Computed values

Si3Mo2C2N3 (R3m), at 16 GPa; DFT (PBEsol); density of states within about 0.2 eV of the Fermi level: 0.220 states/eV per atom